Within r2SCAN meta-GGA, Ti segregated at the Σ5 (310)[001] symmetric tilt grain boundary in bcc W (W substitutional site, 2.1 Å off the boundary plane, 1 solute/0.79 nm²) (remark: this method missed its lab check) is found to have a solute binding energy relative to a substitutional site in bulk W, negative if bound of 0.26 eV.